Computed values

## trigonal Pt3Ag2 (space group P-3m1, No. 164), (10-11) slab, 9.4 Å thick film
HSE06 results
density of states within about 0.2 eV of the Fermi level: 0.544 states/eV per atom